Computed values

4H-SiC (P63mc), substitutional nickel impurity at the carbon site, 4H crystal with 1E20 cm-3 defects of charge +2, Ni shifted off the k-type C site as in a vacancy-interstitial complex, carrier-phonon scattering omitted, orientation-averaged by PBEsol (partly with r²SCAN force constants) + T-matrix and Boltzmann transport (remark: the same calculation in r2SCAN missed its lab check on dopants that give free carriers; the defect's scattering is probably a little low; from a small supercell, whose images affect the defect strongly) => 300 K lattice thermal conductivity with phonon MFPs boundary-limited to 20 nm 21.7 W m-1 K-1, 300 K lattice thermal conductivity with phonon MFPs boundary-limited to 100 nm 39.9 W m-1 K-1, 300 K lattice thermal conductivity with phonon MFPs boundary-limited to 1000 nm 60.7 W m-1 K-1